Calculated properties

* Pca2_1 Hf$_{0.5}$Zr$_{0.5}$O$_{2}$ (011) slab in vacuum (12 cation layers), c-axis polarization, plane-by-plane Hf/Zr alternation, 1×2 surface supercell, 1 extra O²⁻ on the positive surface and as many missing from the negative surface per 75 Å²: r2SCAN+rVV10 (remark: not checked against measurements) polar displacement ratio u$_{mid}$/u$_{bulk}$ (mid-film component along u$_{bulk}$) 105 %, magnitude of the in-plane cation–anion polar displacement at the film center 0.207 Å, out-of-plane cation displacement relative to the anions at the slab centre (towards the positive face) 0.220 Å
* Hg$_{3}$NbF$_{6}$ (#162), r²SCAN geometry: r2SCAN + SOC + Boltzmann transport with a constant mean free path (remark: not checked against measurements; without dispersion, so weakly bound layers or chains may lie too far apart) orbital MR (B ⊥ I, Bλ = 100 T nm, three-axis average) 0.79 %, orbital MR (B ⊥ I, Bλ = 1000 T nm, three-axis average) 25 %, orbital contribution to the longitudinal magnetoresistance at Bλ = 100 T nm, averaged over x, y and z 0.11 %, orbital contribution to the longitudinal magnetoresistance at Bλ = 1000 T nm, averaged over x, y and z 3.6 %
* gas-phase ion-pair formation e⁻ + InH(NEt2) → In(NEt2)⁺ + H⁻ + e⁻: r2SCAN-D4//ωB97X-D3(BJ) (remark: not checked against measurements) 0 K thermochemical threshold energy 7.11 eV
* amorphous gallium-zinc oxide (1:5 Ga:Zn), Zn atom (neighbours O at 1.94, 1.97, 1.99 and 2.16 Å; H at 1.77 Å; nearest metal Zn at 2.69 Å; 1.77 Å from the defect) at interstitial H (charge 0; as H on metal; nearest metals Zn at 1.8 Å, Zn at 1.8 Å, Zn at 2.6 Å, Zn at 2.7 Å and Zn at 3.1 Å): DFT (r2SCAN) (remark: a learned potential made the glass; the structure isn't a minimum in HSE06; the isotropic part lacks core polarization; this form is never the stable one in HSE06) isotropic ⁶⁷Zn hyperfine coupling constant -51.8 MHz, zinc-67 principal hyperfine parameter A of smallest magnitude -36.1 MHz, intermediate-magnitude principal component of the zinc-67 hyperfine interaction -55.4 MHz, ⁶⁷Zn hyperfine tensor eigenvalue of greatest magnitude -63.7 MHz
* amorphous SiO2 with one OH group to six Si (modelled as Si36O75H6), reaction Si-OH + H2 → Si-H + H2O of one molecule with one Si-OH bond, at one 1.6 Å bond picked for a low product, with the attacked Si bonded to 4 O, and the leaving O to 1 H and 1 Si at an angle of 118° to the bond, at the transition state: r2SCAN+rVV10 (remark: the glass is a bond-switching model; the highest of 2 saddles) Bader charge on the attacked Si atom 3.23 e, q$_{Bader}$(leaving O) -1.42 e, Bader charge q of the attacking H from the incoming molecule -0.58 e, net Bader charge on the transferring H 0.53 e
* cuprous iodide (#186): rev-vdW-DF2 relative energy of a competing F$\bar{4}$3m phase (this structure = 0) 0.003 eV per atom, relative energy of a competing P3m1 phase (this structure = 0) 0.000 eV per atom
* gas-phase ligand exchange Al(CH3)2Cl + Al(CH3)2Cl → Al(CH3)Cl2 + Al(CH3)3: collision-limit rate theory on PW6B95-D3(BJ)//ωB97X-D3(BJ) (remark: not checked against measurements; no saddle was found, and the real rate may be far lower) upper-bound log₁₀[k$_{∞}$(100 °C)/(cm³ molec⁻¹ s⁻¹)] -12.4, upper-bound log₁₀[k$_{∞}$(200 °C)/(cm³ molec⁻¹ s⁻¹)] -11.9, upper-bound log₁₀[k$_{∞}$(300 °C)/(cm³ molec⁻¹ s⁻¹)] -11.5, upper-bound log₁₀[k$_{∞}$(400 °C)/(cm³ molec⁻¹ s⁻¹)] -11.2
* TiO$_{2}$ (rutile), single-domain (111)-oriented film, pseudomorphic on RuO$_{2}$, Cm symmetry, axes of the ideal rutile cell with a ≤ b, at 0 K and constant strain: DFT-LDA (remark: the same calculation in r2SCAN+rVV10 missed its lab check; its symmetry isn't settled; undoped rutile TiO2 comes out much too soft) smallest principal value of the zero-frequency dielectric tensor 76.1, principal static dielectric constant ε$_{2}$ (ε$_{1}$ ≤ ε$_{2}$ ≤ ε$_{3}$) 209, max. principal static k-value 468